Q: What does r²SCAN+rVV10 give for a neutral In atom on Ga's site in clean GaN(000-1)-2×2 with Ga adatoms (1.05 nm² cell) (remark: this method missed its lab check)?
A: The segregation energy from the sixth atomic layer to an adatom's place (negative if favourable) is -1.07 eV, the 6th-to-2nd-layer segregation energy, negative when segregation is favoured is -1.12 eV and the ΔE_seg (L6 → L4), <0 favourable is -0.05 eV.